First-principles data

Sc₂Mg₃Cu₄ (P3̄m1, #164) was studied in DFT (r2SCAN), where its E_f equals -0.14 eV per atom.
Within DFT (r2SCAN), the 119Sn Mössbauer spectrum of Pt9Zn2Sn (P4/mmm) is found to have a Sn IS vs. CaSnO₃ or SnO₂ of 1.46 mm/s, a Sn Mössbauer ΔEQ of -0.19 mm/s, an EFG Vzz (Sn) of 2.32 ×10²¹ V/m² and an EFG asymmetry parameter η at the Sn site of 0.00.
Within DFT (r2SCAN), RbNa2VO4 (I-42m) is found to have an EFG Vzz (Rb) of -1.34 ×10²¹ V/m², an EFG asymmetry parameter η at the Rb site of 0.00, a modulus of the rubidium nuclear quadrupole coupling e²Qq/h of 4.32 MHz, a maximum rubidium nuclear quadrupole resonance (NQR) frequency of 2.16 MHz, an EFG Vzz (Na) of 1.87 ×10²¹ V/m² and an EFG asymmetry parameter η at the Na site of 0.00.
Within DFT (r2SCAN), Pd₁₂SnBi₃ (P4/mmm, #123) is found to have a ⟨q_Bader⟩(Pd) of -0.23 e, a ⟨q_Bader⟩(Sn) of 0.86 e and a ⟨q_Bader⟩(Bi) of 0.65 e.
Pd₈GaAs₂ (Immm, #71) was studied in DFT (r2SCAN), where its Im ε_inter at ħω = 0.5 eV equals 44, its Im ε_inter at ħω = 0.75 eV equals 41, its Im ε_inter at ħω = 1 eV equals 40, its Im ε_inter at ħω = 1.25 eV equals 35, its Im ε_inter at ħω = 1.5 eV equals 30 and its Im ε_inter at ħω = 2 eV equals 23.
Within r²SCAN+rVV10 shifted to the HSE06 gap, AuAsO₄ (Cc, #9) is found to have a zero-frequency electronic refractive index of 2.02, a high-frequency dielectric constant ε∞ of 4.08, a 589 nm refractive index of 2.09, a double refraction at long wavelengths of 0.437, a birefringence at 589 nm of 0.502 and an Abbe number (νd) of 19.
Cs2TiO3 (Cmcm) was studied in DFT (r2SCAN), where its hole effective mass along the a axis equals 7.4 m_0, its b-axis hole mass mh,b equals 10 m_0 and its hole effective mass along the c axis equals 11 m_0.
Within DFT (r2SCAN), NiAuIn₂ (Imm2, #44) is found to have a mean Ni Bader volume of 13.7 Å^3, a mean Au Bader volume of 23.0 Å^3 and a mean In Bader volume of 19.0 Å^3.